Simulation summary

| Formula | Space group | Functional | Average interband dielectric loss factor ε″ over the 800–2500 nm band |
|---|---|---|---|
| NbMoB2 | Pmc21 | DFT-r2SCAN | 41 |